Q: What does HSE06 (partly with r2SCAN force constants) + T-matrix give for a P_N center in wurtzite AlN [#186] (neutral) (remark: not checked against measurements)?
A: The resonant phonon-scattering frequency is 5.4 THz.

Task: estimate the PBEsol (partly with r2SCAN force constants) + T-matrix result for a F_Si center in c-Si (neutral, 1 unpaired electron, F relaxed off the site, like an interstitial beside a vacancy) (remark: not checked against measurements; leaves out scattering by the defect's spin or reorientation; rough, as its spin state depends on the k-points; rough, as an atom is too loosely held to be harmonic).
Answer: resonant phonon-scattering frequency 1.7 THz

Q: What does HSE06 (partly with r2SCAN force constants) + T-matrix give for a Zr_Al center in zinc-blende AlAs [#216] (charge +1) (remark: not checked against measurements; the defect's scattering is probably a little low; a weak resonance can come from the cell's size)?
A: The resonant phonon-scattering frequency is 2.0 THz.

Task: estimate the HSE06 (partly with r2SCAN force constants) + T-matrix result for a N_O center in ZnInGaO₄ [#160] (ordered model, (3 Ga + 1 Zn)-coordinated O site, charge -1) (remark: not checked against measurements; the defect's scattering is probably a little low; a weak resonance can come from the cell's size; the real, disordered material conducts heat much less well).
Answer: resonant phonon-scattering frequency 2.5 THz

Task: estimate the PBEsol (partly with r2SCAN force constants) + T-matrix result for interstitial N in zinc-blende GaAs [F-43m] (charge -1) (remark: not checked against measurements; the defect's scattering is probably a little low; a weak resonance can come from the cell's size; from a small supercell, whose images affect the defect strongly; rough, as it relaxed to another structure than r2SCAN's; that move may be an artifact of one k-point; rough, as its distortion may be an artifact of one k-point).
Answer: resonant phonon-scattering frequency 1.4 THz

Task: estimate the r2SCAN + T-matrix result for a Co_In center in ZB InP (charge -1, 3 unpaired electrons) (remark: not checked against measurements; the defect's scattering is probably a little low; a weak resonance can come from the cell's size; leaves out scattering by the defect's spin or reorientation).
Answer: resonant phonon-scattering frequency 3.0 THz

Task: estimate the PBEsol (partly with r2SCAN force constants) + T-matrix result for an Auᵢ center in zinc-blende SiC (charge +1) (remark: not checked against measurements; the defect's scattering is probably a little low; a weak resonance can come from the cell's size; from a small supercell, whose images affect the defect strongly).
Answer: resonant phonon-scattering frequency 2.1 THz

Task: estimate the HSE06 (partly with r2SCAN force constants) + T-matrix result for a Sb_B center in zinc-blende BAs (charge +1, 1 unpaired electron) (remark: not checked against measurements; leaves out scattering by the defect's spin or reorientation; from a small supercell, whose images affect the defect strongly).
Answer: resonant phonon-scattering frequency 1.8 THz

Task: estimate the PBEsol (partly with r2SCAN force constants) + T-matrix result for an As_Ga center in wurtzite GaN [#186] (neutral) (remark: not checked against measurements).
Answer: resonant phonon-scattering frequency 3.1 THz

Q: What does r2SCAN + T-matrix give for a F_O center in α-Al₂O₃ [#167] (charge -1, F relaxed off the site, like an interstitial beside a vacancy) (remark: not checked against measurements; the defect's scattering is probably a little low; a weak resonance can come from the cell's size)?
A: The resonant phonon-scattering frequency is 3.0 THz.

Task: estimate the HSE06 (partly with r2SCAN force constants) + T-matrix result for Cl on O's site in rutile GeO2 [P42/mnm] (charge +1) (remark: not checked against measurements; the defect's scattering is probably a little low; a weak resonance can come from the cell's size; rough, as an atom is too loosely held to be harmonic).
Answer: resonant phonon-scattering frequency 2.0 THz

Task: estimate the PBEsol (partly with r2SCAN force constants) + T-matrix result for a Sb_Ga center in monoclinic Ga₂O₃ (octahedral Ga site, neutral) (remark: not checked against measurements).
Answer: resonant phonon-scattering frequency 1.6 THz

Task: estimate the r2SCAN + T-matrix result for an As_B center in cubic BN (charge +2) (remark: not checked against measurements; the defect's scattering is probably a little low; a weak resonance can come from the cell's size).
Answer: resonant phonon-scattering frequency 7.9 THz

Q: What does HSE06 (partly with r2SCAN force constants) + T-matrix give for In on Ge's site in zinc-blende GeSi [F-43m] (ordered model, charge -1) (remark: not checked against measurements; the real, disordered material conducts heat much less well)?
A: The resonant phonon-scattering frequency is 2.3 THz.

Q: What does PBEsol (partly with r2SCAN force constants) + T-matrix give for a Cl_O center in bromellite (BeO) (charge +1) (remark: not checked against measurements; the defect's scattering is probably a little low; a weak resonance can come from the cell's size)?
A: The resonant phonon-scattering frequency is 7.2 THz.

Task: estimate the r2SCAN + T-matrix result for a Nᵢ center in C [#227] (charge -1) (remark: not checked against measurements).
Answer: resonant phonon-scattering frequency 10 THz

Task: estimate the HSE06 (partly with r2SCAN force constants) + T-matrix result for an Y_Si center in beta-Si₃N₄ [#176] (charge -1) (remark: not checked against measurements; the defect's scattering is probably a little low; a weak resonance can come from the cell's size; this method makes the pure crystal's conductivity far too high).
Answer: resonant phonon-scattering frequency 2.7 THz

Q: What does PBEsol (partly with r2SCAN force constants) + T-matrix give for a H_N center in wurtzite InN [#186] (charge +2) (remark: not checked against measurements; the defect's scattering is probably a little low; a weak resonance can come from the cell's size; the host's gap nearly or wholly closes in this functional; rough, as an atom is too loosely held to be harmonic)?
A: The resonant phonon-scattering frequency is 1.4 THz.

Task: estimate the r2SCAN + T-matrix result for a Sb_B center in zinc-blende BP [#216] (neutral) (remark: not checked against measurements; rough, as its electronic state depends on the k-points).
Answer: resonant phonon-scattering frequency 2.3 THz

Task: estimate the PBEsol (partly with r2SCAN force constants) + T-matrix result for a Ge_P center in zinc-blende AlP (charge -1) (remark: not checked against measurements; the defect's scattering is probably a little low; a weak resonance can come from the cell's size).
Answer: resonant phonon-scattering frequency 2.6 THz

Q: What does r2SCAN + T-matrix give for a Cr_Ge center in diamond-cubic Ge [#227] (charge -1, 3 unpaired electrons) (remark: not checked against measurements; leaves out scattering by the defect's spin or reorientation)?
A: The resonant phonon-scattering frequency is 1.1 THz.